Computed values

Q: What does r²SCAN give for WMoO4 (space group Cmmm)?
A: The lowest zone-center optical phonon frequency (negative if imaginary) is 131.7 cm-1.

Task: estimate the PET-OMat-S (machine-learned potential) result for LiPSe2 (space group P4/mmm).
Answer: lowest zone-center optical phonon frequency (negative if imaginary) -357.0 cm-1

Task: estimate the PET-OMAD-S (machine-learned potential) result for hcp K.
Answer: lowest zone-center optical phonon frequency (negative if imaginary) 30.78 cm-1

Task: estimate the PBEsol result for LiAu6Cd (space group P4/mmm).
Answer: lowest zone-center optical phonon frequency (negative if imaginary) 57.91 cm-1

Task: estimate the PET-MAD-S 1.6 (machine-learned potential) result for La4SbBi3 (space group Pm-3m).
Answer: lowest zone-center optical phonon frequency (negative if imaginary) 42.74 cm-1

Task: estimate the PET-OMat-S+D3(BJ) (machine-learned potential) result for hexagonal La2O3.
Answer: lowest zone-center optical phonon frequency (negative if imaginary) 100.8 cm-1

Q: What does WC give for a 2D sheet of ZrS2 (uniaxially strained by +1.5% along a shortest lattice vector, transverse dimensions unchanged)?
A: The lowest zone-center optical phonon frequency (negative if imaginary) is 153.7 cm-1.

Q: What does PBE give for WMoN2 (space group P63/mmc) (+0.75% biaxial strain in the (0001) plane)?
A: The lowest zone-center optical phonon frequency (negative if imaginary) is 74.04 cm-1.

Q: What does PBEsol give for MgZn3O4 (space group P-4m2) (under uniaxial strain of +4.5% in the [110] direction)?
A: The lowest zone-center optical phonon frequency (negative if imaginary) is 103.3 cm-1.

Q: What does PBE give for a sheet of WMoS4?
A: The lowest zone-center optical phonon frequency (negative if imaginary) is 143.2 cm-1.

Q: What does PBEsol give for ZrTi2N3 (space group I4/mmm) (+2% biaxial strain in the (001) plane)?
A: The lowest zone-center optical phonon frequency (negative if imaginary) is 186.7 cm-1.

Task: estimate the PBEsol result for LiAgCu (space group Imma).
Answer: lowest zone-center optical phonon frequency (negative if imaginary) 46.97 cm-1